Computed values

crystal	system	functional	remark	log10 of the rate of crossing the barrier in s⁻¹ (from the gas at 1 Torr, per free site, 100 °C)	log10 of the rate of crossing the barrier in s⁻¹ (from the gas at 1 Torr, per free site, 200 °C)	log10 of the rate of crossing the barrier in s⁻¹ (from the gas at 1 Torr, per free site, 300 °C)	log10 of the rate of crossing the barrier in s⁻¹ (from the gas at 1 Torr, per free site, 400 °C)	log10 of the rate constant of crossing the barrier in s⁻¹ (from the adsorbed state, 100 °C)	log10 of the rate constant of crossing the barrier in s⁻¹ (from the adsorbed state, 200 °C)
α-cristobalite SiO2(101) with a single-silanol surface concentration of 4.9 × 10¹⁴ cm⁻²	reaction O-SiHMe(OEt)* + H2O → O-SiHMe(OH)* + EtOH (co-reactant's ligand exchange; following O-H* + SiHMe(OEt)2 → O-SiHMe(OEt)* + EtOH; the grafted Si is bonded to one O of the surface), cell area 1.63 nm²	transition-state theory on r2SCAN+rVV10	this method missed its lab check on barriers; a higher saddle may lie on the way	-4.4	-3.4	-2.8	-2.4	-2.8	0.2